Simulation summary

Crystal & Symmetry & Case & Method & Result \\
\hline
RuNiCuAl2 & I4mm & -1.2% uniaxial strain along [110] & AM05 & electronic density of states near the Fermi level (within about 0.2 eV) 0.434 states/eV per atom \\
TaTi2C2N & P3m1 & - & DFT-PBEsol & electronic density of states near the Fermi level (within about 0.2 eV) 0.344 states/eV per atom; GH 200.5 GPa; VRH Young's modulus 488.4 GPa; c11 549.8 GPa; c12 141.2 GPa; c13 175.2 GPa \\